Calculated properties

We ran HSE06 hybrid DFT on the (10-10) face of Pd2AuCuSn4 (P-3m1) (thickness t = 10.7 Å) (remark: doubtful: it includes the strain energy of another functional's geometry) and found that its surface energy σ is 0.88 J/m2.

We ran DFT (PBEsol) on Ti4Cu3PtAl8 (I4/mmm) and found that its heat of formation is -0.45 eV/atom.

When V(S)^{0} (site 4 of 4) in KLaGeS4 (P21) (periodic cell with 28 atoms) is calculated with r2SCAN meta-GGA, the average outward displacement of the defect's nearest neighbors is -0.460 Å and the maximum change in position of a host atom is 0.557 Å.

We ran TPSS on Si(Sn)^{0} in ordered Si0.5Ge0.25Sn0.25 (P-3m1) (32-atom supercell, elemental reference states) (remark: doubtful: it includes the strain energy of another functional's geometry) and found that its E_f is -0.30 eV.

We ran DFT (PBEsol) on the (110) face of Sc5CoAg4 (P4/mmm) (thickness t = 9.2 Å) and found that its WF is 3.59 eV.

When V(O)^{0} in La2O (P4/mmm) (La-rich case, periodic cell with 24 atoms) is calculated with DFT (PBEsol), the E_f is 0.66 eV.

We ran SOGGA on a neutral Ag vacancy in Ag2CuTiS4 (I-42m) (40-atom cell) (remark: doubtful: the average over energy may be far from the value at the Fermi level itself, and can even change the other way) and found that its average DOS within approximately ±0.4 eV of the Fermi level is 0.601 states/eV per atom.

We ran LAK on Mg(Sc)^{0} (site 1 of 2) in Mg3Sc2SiO8 (Cm) (28-atom supercell, elemental reference states) (remark: doubtful: it includes the strain energy of another functional's geometry) and found that its E_f is 5.18 eV.

We ran r2SCAN meta-GGA on Si(Ga) in Ba2Pt3Ga (Pmm2) (1 of 4 replaced) and found that its substitution energy is -0.27 eV.

When Pb(Si) in YRuPdSi2 (I-4m2) (1 of 10 replaced) is calculated with SCAN+rVV10 (remark: doubtful: it includes the strain energy of another functional's geometry), the substitution energy is 2.50 eV.

When the (110) surface of CoPtCuAl5 (P4mm) (4.0 Å film) is calculated with r2SCAN meta-GGA, the mean nearest-neighbour distance is 2.517 Å, the vertical distance between the film's topmost and bottommost nuclei is 2.445 Å and the shortest nearest-neighbor distance is 2.451 Å.

When the (0001) face of holmium oxide fluoride (R-3m) (thickness t = 6.3 Å) is calculated with PBEsol+U, the maximum spin magnetic moment on a single atom is 3.855 Bohr magnetons.